Simulation summary

crystal	space group	experiment	method	remark	result
intermetallic Mn₂Au₆In	C2/m	-	r²SCAN	-	bare plasma frequency ωpl 6.25 eV; square root of the mean-square Fermi velocity 8.66 ×10⁵ m/s; λ × ρ0 12.1 ×10⁻¹⁶ Ω m²; min. plasma freq. 5.68 eV; largest intraband plasma frequency 6.81 eV; ρλ along the most favorable axis 10.1 ×10⁻¹⁶ Ω m²
SrMnZnP (strontium manganese zinc phosphide)	P4/nmm	-	r2SCAN+rVV10	-	E_f -0.64 eV atom⁻¹
CdSe (cadmium selenide)	Pmmn	CdSe (P63mc): cohesive energy 108.8 kcal/mol (atomization energy per formula unit); CdSe (cadmoselite, wurtzite type, P63mc): density 5.66 g/cm³ (X-ray density)	r2SCAN+rVV10	-	E above hull 94 meV atom⁻¹; crystal binding energy relative to isolated atoms 2.65 eV atom⁻¹; mass density 5.19 g cm⁻³
Rh₄Pt₂In₂B (rhodium platinum indium boride)	I4/mmm	-	r²SCAN	-	compression modulus 218 GPa
UBi (uranium monobismuthide)	R3̄m	-	r2SCAN+rVV10	-	U 6d PDOS per atom integrated over occupied states 2.3; U 5f PDOS per atom integrated over occupied states 3.0; occupied U 5f band centre relative to EF -0.66 eV; Bi 6s PDOS per atom integrated over occupied states 1.5; occupied Bi 6s band centre relative to EF -10.85 eV; Bi 6p PDOS per atom integrated over occupied states 3.5
Sr₂ZnRhO₆ (strontium zinc rhodium oxide)	I4/m	-	r²SCAN	-	VB1–VB2 splitting in the spin channel of the VBM 0.16 eV
Br₄O₄ScY₃	Amm2	-	r2SCAN+rVV10	-	electron effective mass along the c axis 2.4 m0; electron effective mass along a 3.1 m0; electron effective mass along the b axis 5.4 m0
Ti₆Ir₅Ge (titanium iridium germanide)	C2/m	-	r²SCAN	-	average net Bader charge per Ti atom 1.45 e; average net Bader charge per Ir atom -1.57 e; average net Bader charge per Ge atom -0.87 e
RbBF4	Pnma	-	r²SCAN	-	compression modulus 20 GPa
ErNiGe₂ (erbium nickel germanide)	Cmcm	-	r²SCAN	-	imaginary part of the dielectric constant due to interband transitions at 3 eV 13; imaginary part of the dielectric constant due to interband transitions at 5 eV 11
B₂ClO₄Yb	P1̄	-	r²SCAN	-	CBM effective mass 22.00 m0
Zr₂PdSi₂ (zirconium palladium silicide)	C2/m	-	r²SCAN	-	C44 109 GPa; C55 98.5 GPa; C66 104 GPa; C15 2.2 GPa; C25 4.0 GPa; C35 5.0 GPa
SbP2O6F	C2/c	-	r²SCAN	-	energy separation between the two highest valence bands 0.00 eV
borcarite (Ca₄Mg[B₄O₆(OH)₆](CO₃)₂)	-	-	r2SCAN+rVV10	-	calcium electric field gradient (Vzz) -2.15 ×10²¹ V/m²; quadrupole asymmetry parameter for calcium 0.82; size of the Ca NMR quadrupolar coupling CQ 2.12 MHz; highest NQR transition frequency for Ca 0.423 MHz; magnesium electric field gradient (Vzz) 2.16 ×10²¹ V/m²; quadrupole asymmetry parameter for magnesium 0.85
intermetallic LaCu₅Ga₇	Imm2	-	r²SCAN	-	lanthanum electric field gradient (Vzz) 2.65 ×10²¹ V/m²; quadrupole asymmetry parameter for lanthanum 1; size of the La NMR quadrupolar coupling CQ 13.2 MHz; highest NQR transition frequency for La 2.53 MHz
intermetallic V₆Mo₅Sn	Immm	-	r²SCAN	-	closest V–Mo contact distance 2.60 Å; closest V–Sn contact distance 2.75 Å
intermetallic MoNiPt₂	I4/mmm	-	r²SCAN	-	perceptual lightness L* 83; a* coordinate in CIELAB color space -1; b* -6; chroma C* 6
intermetallic In₂SnBi	P4mm	-	r2SCAN+rVV10	-	In 5s PDOS per atom integrated over occupied states 1.4; occupied In 5s band centre relative to EF -4.45 eV; In 5p PDOS per atom integrated over occupied states 1.7; occupied In 5p band centre relative to EF -3.83 eV; Sn 5s PDOS per atom integrated over occupied states 1.7; occupied Sn 5s band centre relative to EF -6.47 eV
Cs₂Sr₂NpO₆ (cesium strontium neptunium oxide)	C2/m	-	HSE	-	calculated band gap 4.29 eV
intermetallic La₂MgPd₃Zn₄	P4̄m2	-	r²SCAN	-	bare plasma frequency ωpl 4.28 eV; square root of the mean-square Fermi velocity 5.24 ×10⁵ m/s; λ × ρ0 15.0 ×10⁻¹⁶ Ω m²; min. plasma freq. 2.98 eV; largest intraband plasma frequency 4.80 eV; ρλ along the most favorable axis 12.1 ×10⁻¹⁶ Ω m²
CaAuSn	Imm2	-	r²SCAN	-	worst-axis ρ0λ 38.5 ×10⁻¹⁶ Ω m²
intermetallic Sc₆Mn₂Zn	Immm	-	r²SCAN	-	Sc 3d PDOS per atom integrated over occupied states 1.9; occupied Sc 3d band centre relative to EF -1.16 eV; Mn 3d PDOS per atom integrated over occupied states 5.8; occupied Mn 3d band centre relative to EF -2.52 eV; Zn 3d PDOS per atom integrated over occupied states 9.9; occupied Zn 3d band centre relative to EF -6.95 eV
Sr3Ag3Au2	Cmcm	-	r²SCAN	-	C44 18.4 GPa; C55 21.1 GPa; C66 18.7 GPa
intermetallic Y₂MgRu₃	P6₃/mmc	-	r²SCAN	-	Y 4d PDOS per atom integrated over occupied states 2.1; occupied Y 4d band centre relative to EF -2.04 eV; Ru 4d PDOS per atom integrated over occupied states 7.4; occupied Ru 4d band centre relative to EF -2.21 eV
NaYb(CO3)F2	Pnma	-	r²SCAN	-	site-projected magnetic moment of Yb 0.94 μB
Y2Ir2Al	Immm	-	r²SCAN	-	optical reflectivity R at 450 nm 42 %; optical reflectivity R at 550 nm 43 %; optical reflectivity R at 633 nm 50 %; optical reflectivity R at 650 nm 51 %
MnF2	Fm-3m	-	r2SCAN+U	-	net spin moment 0.00 Bohr magnetons per atom
intermetallic Pt₃CuAg₂	P3̄m1	-	r²SCAN	metallic, and in good metals electrons carry most of the heat	Wiedemann–Franz estimate of κe at T = 300 K 190 W/m·K; B/G ratio 3.00; longitudinal wave speed cL 4.19 km/s; transverse sound velocity 2.01 km/s; Debye velocity 2.26 km/s; characteristic Debye temperature Θ 272 K; lower limit of lattice thermal conductivity 0.74 W/m·K
intermetallic Sc₂Ag₄In	R3̄m	-	r²SCAN	-	worst-axis ρ0λ 16.3 ×10⁻¹⁶ Ω m²
Ba2Cm(BO3)2Cl	P21/m	-	r²SCAN	-	E above hull 0.0 meV atom⁻¹; crystal binding energy relative to isolated atoms 6.33 eV atom⁻¹; mass density 5.60 g cm⁻³; net magnetic moment 0.00 μB per formula unit; DFT+SOC formation energy -3.103 eV atom⁻¹
C9H8MnO6	P21	-	r2SCAN+rVV10 shifted to the HSE06 gap	-	real part of the refractive index at 589 nm with the electric field 46° off the a axis 1.70; n (E ∥ b, λ = 589 nm) 1.72; index of refraction at 589 nm for light polarized 44° from the c-axis 1.84
intermetallic Ti₂Pd₃Cu₃	R32	-	r²SCAN	-	reflectance trough wavelength 520 nm; reflectivity at the dip 45 %